According to PBEsol, CuCsFr₂F₆ (space group Fm-3m, #225) has a min. optical phonon freq. at Γ (imag. as negative) of 13.64 cm^-1. At the HSE06 level, Si₃Ge₅ (space group P-43m, #215) shows a calculated band-gap energy of 1.05 eV. At the HSE06 level, Ba2ScBiO6 (space group R-3) (-2% biaxial strain in the (0001) plane) shows a calculated lowest direct band-gap energy E_dir of 3.918 eV. At the PBEsol level, Cs2HfCl4Br2 (space group I4/mmm) shows an average volume per atom of 32.3 Å3/atom.